Crystal; System; Functional; Remark; Result
the reaction Ru(C2H5)Cp(CO)2* + O* → Ru(C2H5)(CO)2* + cyclo[CH(O)CHCHCHCH]* on Ru(10-11); -; harmonic transition-state theory on r2SCAN+rVV10//rev-vdW-DF2; "the same calculation in rev-vdW-DF2 missed its lab check on barriers; the saddle is only one stage's, and another may be higher; the barrier may be far too high, as the path may not begin at the reactant's lowest pose; DFT didn't follow the whole path"; "lg(k_f/s⁻¹) at 200 °C, site-normalised, unit coverages -2.3; lg(k_f/s⁻¹) at 300 °C, site-normalised, unit coverages 0.3; lg(k_f/s⁻¹) at 400 °C, site-normalised, unit coverages 2.2; base-10 logarithm of the per-site reverse rate constant in s⁻¹ at 300 °C and unit coverages -2.9"
the reaction Rh(MeCp)(chd)* → Rh(cyclo[C(CH2)CHCHCHCH])(chd)* + H* on Rh(211) precovered with 11.2 H per nm²; 1.78 nm² cell, chd: 1,3-cyclohexadiene; harmonic transition-state theory on optB88-vdW//rev-vdW-DF2; "the same calculation in rev-vdW-DF2 missed its lab check on clean surfaces' barriers; an adsorbate's ring lies on the surface, and has nearly left its metal; the saddle has no imaginary mode on a rigid slab; may be too fast, as any rise to the separated fragments isn't counted"; "log10 of the forward rate coefficient in s⁻¹ at 200 °C 5.1; log10 of the forward rate coefficient in s⁻¹ at 300 °C 6.3; log10 of the forward rate coefficient in s⁻¹ at 400 °C 7.2"
the reaction MoH2(cyclo[C(CH2CH2)CHCHCHCH])(EtCp)* → MoH2(EtCp)* + cyclo[C(CH2CH2)CHCHCHCH]* on Mo(110); -; harmonic transition-state theory on RPBE//rev-vdW-DF2; an adsorbate's ring lies on the surface, and has nearly left its metal; "log10 of the forward rate coefficient in s⁻¹ at 200 °C 9.6; log10 of the forward rate coefficient in s⁻¹ at 300 °C 10.2; log10 of the forward rate coefficient in s⁻¹ at 400 °C 10.7"
cyclo[CCCH₂CH₂CCCH₂CH]* + * → cyclo[CCCH₂CH₂CCCHCH]* + H* over Ir(100); -; harmonic transition-state theory on r2SCAN+rVV10//rev-vdW-DF2; the same calculation in rev-vdW-DF2 missed its lab check on barriers; "log10 of the forward rate coefficient in s⁻¹ at 200 °C 4.6; log10 of the forward rate coefficient in s⁻¹ at 300 °C 6.3; log10 of the forward rate coefficient in s⁻¹ at 400 °C 7.5; base-10 logarithm of the per-site reverse rate constant in s⁻¹ at 300 °C and unit coverages 2.6"